First-principles data

[PBEsol on r²SCAN geometries] TiSi₂ (titanium disilicide) (Cmcm), vacancy-mediated Rh diffusion, on the Ti site, paired with a V_Ti, axes a < c < b (remark: not checked against measurements; activation energies built on it missed their lab check): migration barrier Em (∥ [100]) = 4.34 eV, upper bound on Em for in-plane migration in (010) = 4.79 eV, upper bound on the barrier to 3D long-range migration, Em = 6.41 eV, energy of the highest solute–vacancy exchange transition state above the lowest-energy solute–vacancy pair = 4.34 eV
[r2SCAN meta-GGA] InGaZnO₄ (space group R3m) doped with 1.4×10²¹ cm⁻³ B on 11.1% of the Zn sites, crystalline, Ga and Zn in distinct layers, ordered neutral dopants, lattice constants fixed at pristine r2SCAN values, dopant site symmetry m, SOC neglected (remark: not checked against measurements; another form is close in energy, and other methods may prefer it): ΔEV on doping (host-core aligned) = -0.096 eV, fraction of spectral weight preserved at the valence band edge = 68 %, VBM weight on B = 0.0 %, CBM shift upon doping, with host-core alignment = -0.090 eV, spectral weight PKm(k) of the conduction band edge state = 97 %, B character at the bottom of the conduction band = 0.7 %
[RPBE//rev-vdW-DF2] PO* + * → O* + P* on Rh(100), with * a surface site (remark: not checked against measurements): reaction energy with each species adsorbed separately = 0.34 eV
[HSE06 hybrid DFT] zincblende gallium phosphide (F-43m), Ga-site Mn, charge 0, spin 2, about C3v symmetry, nucleus: P with 3 Ga at 2.35 to 2.37 Å and 1 Mn at 2.42 Å, 2.42 Å from the atom with the most spin: Voronoi atomic spin population ρ = -0.186 electrons, s-orbital spin population in the atom's PAW sphere = -0.007 electrons, p-orbital spin population in the atom's PAW sphere = -0.135 electrons, d-projected spin magnetization within the atom's PAW sphere = 0.008 electrons
[HSE06 hybrid DFT] ordered Hf₀.₅Zr₀.₅O₂ (Pc), Ta–F complex (Ta_Hf–F_O), spin-1/2 center of approximate C1 symmetry in the -1 charge state, on the O site bonded to 2 Hf and 2 Zr (mean bond length 2.19 Å), polar o-phase, Hf and Zr ordered on alternate (001) planes (remark: this charge is never the stable one): total spin population on the F atoms = 0.01 electrons, total spin population on the Hf atoms = 0.05 electrons, total spin population on the O atoms = 0.26 electrons, total spin population on the Ta atoms = 0.58 electrons, total spin population on the Zr atoms = 0.10 electrons
[ωB97M-V/SMD//B3LYP-D4] Ge–Ge oxidation by H₂SO₅(aq) in the GeH₂(OH)-GeH₃ cluster model of Ge, 3 additional explicit water molecules, 1 M preassociated etchant, stepwise oxidation (remark: this method missed its lab check; B3LYP-D4 and ωB97M-V disagree, so the saddle may be misplaced; probably too high, as this functional overestimates saddles with a long O-O bond; ωB97M-V's barriers for Ge and SiGe are far above those from measured etch rates): electronic part (gas phase) of the Gibbs activation barrier at 25 °C = 129.3 kJ mol⁻¹, ΔΔG‡_solv (continuum model, 25 °C) = -57.9 kJ mol⁻¹, contribution of the zero-point energy change to the free energy of activation at 25 °C = -3.1 kJ mol⁻¹, thermal enthalpy term ΔH‡_therm of the Gibbs energy of activation at 25 °C = 3.3 kJ mol⁻¹, activation entropy term −TΔS‡ at 25 °C = 44.7 kJ mol⁻¹
[r²SCAN+rVV10 on rev-vdW-DF2 geometries] pristine Pt(111), ordered monolayer of the phosphonic acid C18H39O3P (R-PO(OH)2 → RPO3* + H2, R = octadecyl) (remark: this kind of calculation missed its lab check): coverage Γ of lowest E per molecule (tested at 3.75, 4.28 and 5) = 4.28 molecules/nm²
[optB88-vdW//rev-vdW-DF2] Ru(acac)2(CO)2 adsorbed on Ru(0001) precovered with 7.5 O per nm², 1.59 nm² cell, acac: acetylacetonate (remark: the same calculation in rev-vdW-DF2 missed its lab check on clean surfaces): adsorption energy E_ads (negative = bound) = -1.96 eV, ΔE_ads relative to the clean surface (positive = weaker adsorption) = 0.80 eV